{"compound": "Fe2Pd6Ag", "space_group": "C2/m, No. 12", "method": "PBEsol+DMFT", "largest local d moment surviving at long times in the paramagnet [Bohr magnetons]": 2.960, "largest unscreened (instantaneous) d-shell local moment [Bohr magnetons]": 3.073}
{"compound": "FeCoPtNi5", "space_group": "P4/mmm, No. 123", "system": "zinc-on-platinum substitution, 1 in 4", "method": "PBEsol+DMFT", "largest local d moment surviving at long times in the paramagnet [Bohr magnetons]": 2.569, "largest unscreened (instantaneous) d-shell local moment [Bohr magnetons]": 2.779}